ZrCdNa<sub>2</sub>S<sub>4</sub> (P2/m, monoclinic) was studied in DFT (r2SCAN), where its occupation n_4d per Cd atom equals 10, its centroid of the occupied Cd 4d PDOS (E<sub>VBM</sub> = 0) equals -7.72 eV, its occupation n_4d per Zr atom equals 2.5, its occupation n_3p per S atom equals 5.0 and its centroid of the occupied S 3p PDOS (E<sub>VBM</sub> = 0) equals -2.26 eV. Within r2SCAN+rVV10, Au<sub>2</sub>Sr<sub>2</sub>Sb (Immm, orthorhombic) is found to have an occupation n_5d per Au atom of 9.8, a DOS-weighted average of E − E<sub>F</sub> over occupied Au 5d states of -4.99 eV, an occupation n_5s per Sb atom of 1.8, a DOS-weighted average of E − E<sub>F</sub> over occupied Sb 5s states of -9.61 eV, an occupation n_5p per Sb atom of 4.4 and a DOS-weighted average of E − E<sub>F</sub> over occupied Sb 5p states of -2.87 eV. ZnSmPO (R-3m, rhombohedral) was studied in DFT (r2SCAN), where its occupation n_5d per Sm atom equals 1.5, its centroid of the occupied Sm 5d PDOS (E<sub>VBM</sub> = 0) equals -4.41 eV, its occupation n_3d per Zn atom equals 10, its centroid of the occupied Zn 3d PDOS (E<sub>VBM</sub> = 0) equals -7.35 eV, its occupation n_3p per P atom equals 4.6 and its centroid of the occupied P 3p PDOS (E<sub>VBM</sub> = 0) equals -2.87 eV. C<sub>17</sub>H<sub>15</sub>NNiO<sub>5</sub>S (P-1, triclinic) was studied in r2SCAN+rVV10, where its occupation n_2p per N atom equals 2.9, its centroid of the occupied N 2p PDOS (E<sub>VBM</sub> = 0) equals -5.18 eV, its occupation n_1s per H atom equals 0.7, its centroid of the occupied H 1s PDOS (E<sub>VBM</sub> = 0) equals -6.02 eV, its occupation n_3d per Ni atom equals 8.3 and its centroid of the occupied Ni 3d PDOS (E<sub>VBM</sub> = 0) equals -1.82 eV. Within DFT (r2SCAN), Ga<sub>6</sub>RuLa (P4/mmm, tetragonal) is found to have an occupation n_4s per Ga atom of 1.0, a DOS-weighted average of E − E<sub>F</sub> over occupied Ga 4s states of -6.65 eV, an occupation n_4p per Ga atom of 2.0 and a DOS-weighted average of E − E<sub>F</sub> over occupied Ga 4p states of -3.48 eV. SnGa<sub>2</sub>In<sub>2</sub> (C2/m, monoclinic) was studied in DFT (r2SCAN), where its occupation n_4p per Ga atom equals 2.0, its DOS-weighted average of E − E<sub>F</sub> over occupied Ga 4p states equals -3.83 eV, its occupation n_5s per Sn atom equals 1.4, its DOS-weighted average of E − E<sub>F</sub> over occupied Sn 5s states equals -7.03 eV, its occupation n_5p per Sn atom equals 2.5 and its DOS-weighted average of E − E<sub>F</sub> over occupied Sn 5p states equals -2.97 eV. Within DFT (r2SCAN), InPt<sub>6</sub>Ni<sub>5</sub> (P2/m, monoclinic) is found to have an occupation n_3d per Ni atom of 8.7, a DOS-weighted average of E − E<sub>F</sub> over occupied Ni 3d states of -2.12 eV, an occupation n_5d per Pt atom of 9.0, a DOS-weighted average of E − E<sub>F</sub> over occupied Pt 5d states of -3.58 eV, an occupation n_5s per In atom of 1.2 and a DOS-weighted average of E − E<sub>F</sub> over occupied In 5s states of -7.11 eV. IrCaNa<sub>2</sub>Cl<sub>8</sub> (P2/m, monoclinic) was studied in r2SCAN+rVV10, where its occupation n_5d per Ir atom equals 7.1, its centroid of the occupied Ir 5d PDOS (E<sub>VBM</sub> = 0) equals -3.16 eV, its occupation n_3p per Cl atom equals 5.5 and its centroid of the occupied Cl 3p PDOS (E<sub>VBM</sub> = 0) equals -2.20 eV. Within r2SCAN+U, Mn<sub>2</sub>TbBaO<sub>6</sub> (Cmmm, orthorhombic) is found to have an occupation n_2p per O atom of 5.1 and a DOS-weighted average of E − E<sub>F</sub> over occupied O 2p states of -3.50 eV. Within DFT (r2SCAN), Al<sub>2</sub>Rh<sub>3</sub>Mn (P-3m1, trigonal) is found to have an occupation n_3d per Mn atom of 5.5, a DOS-weighted average of E − E<sub>F</sub> over occupied Mn 3d states of -2.78 eV, an occupation n_4d per Rh atom of 8.5, a DOS-weighted average of E − E<sub>F</sub> over occupied Rh 4d states of -2.84 eV, an occupation n_3p per Al atom of 2.1 and a DOS-weighted average of E − E<sub>F</sub> over occupied Al 3p states of -3.96 eV. Within r2SCAN+rVV10, C<sub>13</sub>H<sub>7</sub>Cl<sub>2</sub>N<sub>2</sub>O<sub>2</sub> (P-1, triclinic) is found to have an occupation n_2p per N atom of 2.5, a centroid of the occupied N 2p PDOS (E<sub>VBM</sub> = 0) of -7.64 eV, an occupation n_3p per Cl atom of 5.0 and a centroid of the occupied Cl 3p PDOS (E<sub>VBM</sub> = 0) of -3.86 eV. Within DFT (r2SCAN), PuTlO (P4/nmm, tetragonal) is found to have an occupation n_5f per Pu atom of 5.3, a DOS-weighted average of E − E<sub>F</sub> over occupied Pu 5f states of -1.06 eV, an occupation n_2p per O atom of 4.6 and a DOS-weighted average of E − E<sub>F</sub> over occupied O 2p states of -5.30 eV. Al<sub>3</sub>ZnY<sub>3</sub> (C2/m, monoclinic) was studied in DFT (r2SCAN), where its occupation n_4d per Y atom equals 2.1, its DOS-weighted average of E − E<sub>F</sub> over occupied Y 4d states equals -1.53 eV, its occupation n_3d per Zn atom equals 9.9, its DOS-weighted average of E − E<sub>F</sub> over occupied Zn 3d states equals -7.35 eV, its occupation n_3p per Al atom equals 2.6 and its DOS-weighted average of E − E<sub>F</sub> over occupied Al 3p states equals -1.92 eV. PaGaNa<sub>2</sub>S<sub>5</sub> (Cmc2<sub>1</sub>, orthorhombic) was studied in r2SCAN+rVV10, where its occupation n_3p per S atom equals 4.6 and its centroid of the occupied S 3p PDOS (E<sub>VBM</sub> = 0) equals -2.09 eV. Zr<sub>3</sub>Te (P2<sub>1</sub>/m, monoclinic) was studied in DFT (r2SCAN), where its occupation n_4d per Zr atom equals 3.2, its DOS-weighted average of E − E<sub>F</sub> over occupied Zr 4d states equals -1.51 eV, its occupation n_5s per Te atom equals 1.6, its DOS-weighted average of E − E<sub>F</sub> over occupied Te 5s states equals -12.89 eV, its occupation n_5p per Te atom equals 4.3 and its DOS-weighted average of E − E<sub>F</sub> over occupied Te 5p states equals -4.81 eV. Within r2SCAN+U, NaVO<sub>5</sub>As (P2<sub>1</sub>/c, monoclinic) is found to have an occupation n_3d per V atom of 2.9, a centroid of the occupied V 3d PDOS (E<sub>VBM</sub> = 0) of -3.33 eV, an occupation n_4s per As atom of 0.5, a centroid of the occupied As 4s PDOS (E<sub>VBM</sub> = 0) of -9.62 eV, an occupation n_4p per As atom of 1.2 and a centroid of the occupied As 4p PDOS (E<sub>VBM</sub> = 0) of -6.01 eV. Within r2SCAN+U, FePbO<sub>4</sub> (P2/c, monoclinic) is found to have an occupation n_6s per Pb atom of 0.9, a centroid of the occupied Pb 6s PDOS (E<sub>VBM</sub> = 0) of -7.30 eV, an occupation n_6p per Pb atom of 0.8, a centroid of the occupied Pb 6p PDOS (E<sub>VBM</sub> = 0) of -3.84 eV, an occupation n_3d per Fe atom of 5.6 and a centroid of the occupied Fe 3d PDOS (E<sub>VBM</sub> = 0) of -5.55 eV. Cu<sub>4</sub>MgGa<sub>2</sub>Al<sub>2</sub>O<sub>20</sub>As<sub>4</sub> (P1, triclinic) was studied in r2SCAN+U, where its occupation n_3p per Al atom equals 0.7, its DOS-weighted average of E − E<sub>F</sub> over occupied Al 3p states equals -6.02 eV, its occupation n_4s per As atom equals 0.5, its DOS-weighted average of E − E<sub>F</sub> over occupied As 4s states equals -11.31 eV, its occupation n_4p per As atom equals 1.2 and its DOS-weighted average of E − E<sub>F</sub> over occupied As 4p states equals -7.47 eV. Within DFT (r2SCAN), OsNiLuSi<sub>2</sub> (I-4m2, tetragonal) is found to have an occupation n_5d per Lu atom of 2.3, a DOS-weighted average of E − E<sub>F</sub> over occupied Lu 5d states of -3.42 eV, an occupation n_4f per Lu atom of 14, a DOS-weighted average of E − E<sub>F</sub> over occupied Lu 4f states of -5.01 eV, an occupation n_3d per Ni atom of 8.8 and a DOS-weighted average of E − E<sub>F</sub> over occupied Ni 3d states of -2.68 eV. Within DFT (r2SCAN), La2YPd2AgIn3 (Amm2) is found to have an occupation n_5d per La atom of 2.1, a DOS-weighted average of E − E<sub>F</sub> over occupied La 5d states of -2.14 eV, an occupation n_4f per La atom of 0.2, a DOS-weighted average of E − E<sub>F</sub> over occupied La 4f states of -1.62 eV, an occupation n_4d per Y atom of 1.9 and a DOS-weighted average of E − E<sub>F</sub> over occupied Y 4d states of -2.07 eV. La2Ni3Ga (P63/mmc) was studied in DFT (r2SCAN), where its occupation n_5d per La atom equals 2.2, its DOS-weighted average of E − E<sub>F</sub> over occupied La 5d states equals -2.26 eV, its occupation n_4f per La atom equals 0.2, its DOS-weighted average of E − E<sub>F</sub> over occupied La 4f states equals -1.61 eV, its occupation n_3d per Ni atom equals 8.9 and its DOS-weighted average of E − E<sub>F</sub> over occupied Ni 3d states equals -1.85 eV. AuNdSb<sub>2</sub> (P4/nmm, tetragonal) was studied in r2SCAN+rVV10, where its occupation n_5p per Sb atom equals 3.5 and its DOS-weighted average of E − E<sub>F</sub> over occupied Sb 5p states equals -2.98 eV. Within r2SCAN+rVV10, Tm<sub>5</sub>Sb<sub>3</sub> (Pnma, orthorhombic) is found to have an occupation n_5d per Tm atom of 2.2, a DOS-weighted average of E − E<sub>F</sub> over occupied Tm 5d states of -2.14 eV, an occupation n_5s per Sb atom of 1.4, a DOS-weighted average of E − E<sub>F</sub> over occupied Sb 5s states of -10.08 eV, an occupation n_5p per Sb atom of 3.7 and a DOS-weighted average of E − E<sub>F</sub> over occupied Sb 5p states of -3.33 eV. Within r2SCAN+rVV10, Tl4OIF (P21/m) is found to have an occupation n_6s per Tl atom of 1.7, a centroid of the occupied Tl 6s PDOS (E<sub>VBM</sub> = 0) of -3.87 eV, an occupation n_6p per Tl atom of 0.8, a centroid of the occupied Tl 6p PDOS (E<sub>VBM</sub> = 0) of -2.65 eV, an occupation n_2p per O atom of 4.9 and a centroid of the occupied O 2p PDOS (E<sub>VBM</sub> = 0) of -1.92 eV.